{"formula": "beta-B2O3", "sg": "Cmc21", "xc": "r2SCAN+rVV10", "magnetic moment [μB/atom]": 0.00}
{"formula": "MoO6Ra2Sr", "sg": "I4/m", "xc": "DFT (r2SCAN)", "magnetic moment [μB/atom]": 0.00}